[HSE06 (relaxed in HSE06)] oxygen vacancy, low-density amorphous InGaZnO4, 5.53 g/cc, structure 7, 168 atoms per cell (remark: a learned potential made the glass; not checked against measurements; the RPA puts such levels lower in energy; corrected for the glass's own relaxation): +2/0 transition level depth below the conduction band edge, from the global-minimum site of each charge state = 0.02 eV
[transition-state theory on HSE06-D3(BJ)//r2SCAN+rVV10] amorphous HfO2 with 6.7 OH/nm², isopropoxodimethylaluminium adsorbed, 1.19 nm² slab cell, gas phase at 10 Pa (remark: not checked against measurements; includes a rearrangement of the surface; one patch of a glass that a learned potential made): log10(θ) at adsorption-desorption equilibrium for the intact molecule, 250 °C, reactions ignored = 0.0
[r2SCAN meta-GGA] interstitial hydrogen in amorphous indium gallium zinc oxide (In:Ga:Zn = 10:1:1), charge -1, hydroxyl O bonded to Ga at 2.01 Å and In at 2.12 and 2.49 Å, next O at 1.56 Å from H (remark: a learned potential made the glass; this method's wavenumbers just missed their lab check): ω(O-H), harmonic stretch = 2984 cm^-1, interatomic distance of the O–H bond = 0.998 Å, q_Bader(H) = 0.62 e
[r2SCAN+rVV10] HF adsorbed on α-cristobalite SiO2(101) with 4.9 Si-CH3 per nm², coverage 0.61 per nm², intact: E_def(surface) = 0.06 eV, adsorbate contribution to the deformation energy = 0.02 eV, E_int between the deformed adsorbate and surface = -0.55 eV, change in nonlocal dispersion energy on adsorption = -0.09 eV, adsorption ΔZPE = 0.07 eV, highest normal-mode wavenumber of the adsorbate in the harmonic approximation = 3606 cm^-1
[transition-state theory on optB88-vdW//r2SCAN+rVV10] hydroxylated m-ZrO2(-111) with 4.5 bridging OH/nm², reaction O-H* + MoCl5 → O-MoCl4* + HCl, 1.33 nm² slab cell, gas phase at 10 Pa (remark: r2SCAN+rVV10 missed its lab check on sticking probabilities; a lower path may exist; includes a rearrangement of the surface; with estimated vibrations): log₁₀ of the net reaction rate per surface site (s⁻¹) at 150 °C, side reactions ignored = -0.2, log₁₀ of the net reaction rate per surface site (s⁻¹) at 250 °C, side reactions ignored = 2.3, log₁₀ of the net reaction rate per surface site (s⁻¹) at 350 °C, side reactions ignored = 3.8, log₁₀ of the net reaction rate per surface site (s⁻¹) at 450 °C, side reactions ignored = 4.0
[r2SCAN-D4//ωB97X-D3(BJ)] gas-phase ion-pair formation e⁻ + Mo(MeCp)(NO) → Mo(MeCp)⁺ + NO⁻ + e⁻ (remark: not checked against measurements; a ground state's spin is unsure): 0 K thermochemical threshold energy = 9.26 eV
[transition-state theory on rev-vdW-DF2//r2SCAN+rVV10] clean (001) surface of C54-TiSi2, tetrakis(dimethylamido)hafnium adsorbed on a full inhibitor layer of acetylacetone (enol) (bound by Hacac → C5H7O2* + H*; 2.6 per nm²), less one molecule per cell,, in-plane cell area 1.57 nm² (remark: not checked against measurements; the slab has a lower form; with estimated vibrations): Arrhenius desorption activation energy of the intact molecule at 250 °C = 2.04 eV, log10 of the molecular desorption rate constant in s⁻¹ at 150 °C = -0.2, log10 of the molecular desorption rate constant in s⁻¹ at 250 °C = 4.4, log10 of the molecular desorption rate constant in s⁻¹ at 350 °C = 7.6
[harmonic transition-state theory on rev-vdW-DF2] elementary step WO2Cl2* + B* → WO2Cl* + BCl* on W(110) (remark: this method missed its lab check on barriers): log10(k_rev/s⁻¹) at 300 °C, per site at unit coverages = 6.5